monoclinic HfO2 (space group P21/c), Ba on Hf's site next to Ca on Hf's site
functional: HSE06
remark: the host may rearrange around Ba_Hf–Ca_Hf(0); the host may rearrange around Ba_Hf(0); the host may rearrange around Ca_Hf(0)
binding energy E_b (neutral defects, positive means attraction): 1.70 eV